formula; space group; system; theory; shortest N···N pair distance d_min [Å]
triclinic Cs2Os4O11N; P1, triclinic; far configuration; r2SCAN meta-GGA; 4.408